DFT results

crystal	space group	case	theory	remark	result
trigonal FeTe2 (iron ditelluride)	P-3m1	-	LDA	not the ground state	electronic DOS g(EF) 1.223 states/eV per atom; Fermi velocity averaged over the Fermi surface 2.250 10⁵ m/s; spin polarization near the Fermi level -71.69 %; maximum local spin moment 1.433 Bohr magnetons; relative energy E_rel (reference: Pnnm structure) 133.4 meV atom⁻¹
orthorhombic NiPtSi2	Pmc21	-	r2SCAN+rVV10	-	electronic DOS g(EF) 0.228 states/eV per atom
CoPtPdZn	Pmm2	+1% biaxial strain in the (100) plane	PBE	-	electronic DOS g(EF) 0.862 states/eV per atom; Fermi velocity averaged over the Fermi surface 2.844 10⁵ m/s; spin polarization near the Fermi level -69.80 %; maximum local spin moment 1.999 Bohr magnetons; strain energy 2.599 meV atom⁻¹; average in-plane stress (σxx + σyy)/2 (tensile > 0) 2.963 GPa
Bi2RuFeO6	R3	+1% biaxial strain in the (0001) plane	PBE	-	electronic DOS g(EF) 0.428 states/eV per atom; spin polarization near the Fermi level -99.70 %; maximum local spin moment 3.811 Bohr magnetons
MnCoNi6	P4/mmm	-0.8% biaxial strain in the (001) plane	AM05	-	electronic DOS g(EF) 1.191 states/eV per atom; spin polarization near the Fermi level -62.72 %; maximum local spin moment 3.041 Bohr magnetons
tetragonal Co2LaAs2	I4/mmm	-	PBE	-	electronic DOS g(EF) 0.493 states/eV per atom; spin polarization near the Fermi level 7.24 %; maximum local spin moment 0.798 Bohr magnetons
LuAuSn	P63mc	at 6 GPa	PBEsol	-	electronic DOS g(EF) 0.151 states/eV per atom
hcp elemental manganese	P63/mmc	-	PBEsol	doubtful	electronic DOS g(EF) 1.235 states/eV per atom; Fermi velocity averaged over the Fermi surface 3.043 10⁵ m/s